DFT results

crystal & symmetry & case & method & result & experiment \\
\hline
TiW intermetallic & No. 65 & +3% uniaxial strain parallel to [010] & PBE & lowest ω_opt(Γ) (< 0 if imaginary) 147.2 cm^-1 & - \\
SiGe & No. 187 & +1.6% isotropic strain within the (10-10) plane & GFN1-xTB (tight binding) & lowest ω_opt(Γ) (< 0 if imaginary) 49.00 cm^-1 & - \\
calcium osmium oxide (CaOsO3) & No. 140 & - & SevenNet-l3i5 (machine-learned potential) & lowest ω_opt(Γ) (< 0 if imaginary) -139.6 cm^-1 & - \\
tetragonal BaO2 & I4/mmm & -2% biaxial strain in the (110) plane & PBE & lowest ω_opt(Γ) (< 0 if imaginary) 98.26 cm^-1; average high-frequency dielectric constant 3.572; n_∞ (orientational average) 1.890 & unstrained BaO2 (I4/mmm): refractive index 1.85 (at 589 nm, greatest principal value) \\